MgFePd6 in P4/mmm, no. 123, (001) biaxial strain, ε = -2%; PET-OMat-S (machine-learned potential); strain energy 5.306 meV per atom; average in-plane stress (σxx + σyy)/2 (tensile > 0) -2.949 GPa
Ag2NiSnS4 in I-4, no. 82; PET-OMat-S (machine-learned potential); B0 56 GPa
HfWO5 in Pm, no. 6, (001) biaxial strain, ε = +1%; r2SCAN meta-GGA (remark: doubtful); me* 1.11 m_e
RhFe7 in Fm-3m, no. 225; PBEsol+DMFT; maximum dynamically screened moment of a d shell in the paramagnetic state 2.034 μB; maximum short-time (τ = 0) d-shell moment 2.531 μB; mass enhancement m*/m 4.518
Y2S2Se in C2, no. 5; HSE03; calculated Eg 2.3 eV
NbCo2Si in Fm-3m, no. 225; HSE06 hybrid DFT; cell volume per atom 13 Å^3/atom
In4GaAlN6 in P3, no. 143; SevenNet-l3i5+D3(BJ) (machine-learned potential); E_form -0.3 eV atom⁻¹
WNi5Al4 in P4/mmm, no. 123, (001) biaxial strain, ε = -3%; HSE06 hybrid DFT; DOS near EF (about ±0.2 eV) 0.378 states/eV per atom; average in-plane stress (σxx + σyy)/2 (tensile > 0) -5.010 GPa
Sc2Rh4ZnSn in R-3m, no. 166; PET-OMat-S (machine-learned potential); lowest zone-center optical phonon frequency (negative if imaginary) 107.4 cm-1
NiAg8 in I4/mmm, no. 139; DFT (PBEsol); cell volume per atom 16 Å^3/atom
Ti7FeN2 in Fm-3m, no. 225; MACE-MPA-0 (machine-learned potential) (remark: not the ground state); modulus of rigidity (Hill average) 66.49 GPa; Hill-averaged Young's modulus 173.9 GPa; C11 232.3 GPa; C12 109.7 GPa; C44 70.20 GPa; ν (Hill average) 0.307
CaMn2P2 in I4/mmm, no. 139, (001) biaxial strain, ε = -0.5%; PBEsol+DMFT; maximum dynamically screened moment of a d shell in the paramagnetic state 1.022 μB; maximum short-time (τ = 0) d-shell moment 2.119 μB; mass enhancement m*/m 2.409